According to PBEsol + Kubo-Greenwood, randomly placed Nb atoms on Al sites in Al [Fm-3m] (5.8 per 100 lattice sites, atoms at rest, averaged over directions) has a ρ0 of 41.8 μΩ·cm and a residual electrical resistivity normalized by defect concentration of 7.2 μΩ cm per % of sites.

At the DD-r2SCAN level, gallium incorporated on the indium sublattice paired with the indium vacancy in bixbyite In₂O₃ (6-fold O-coordinated In site (mean distance 2.19 Å) and 6-fold O-coordinated In site (mean distance 2.19 Å), total magnetic moment 1 μB for q = -2 and 0 μB for q = -3, metastable configuration for q = -3) (remark: one charge is never the lowest (negative U); such values missed their lab check) shows a Franck–Condon energy EFC in final charge state -2, from the ground-state geometry of initial charge state -3 of 1.30 eV, a Huang–Rhys factor for lattice relaxation after the charge-state change -3 → -2, evaluated in charge state -2 of 43, a 1D effective phonon energy ħΩ, charge -2, -2/-3 CCD of 27 meV, a Franck–Condon energy EFC in final charge state -3, from the ground-state geometry of initial charge state -2 of 1.40 eV, a Huang–Rhys factor for lattice relaxation after the charge-state change -2 → -3, evaluated in charge state -3 of 42 and a 1D effective phonon energy ħΩ, charge -3, -2/-3 CCD of 30 meV.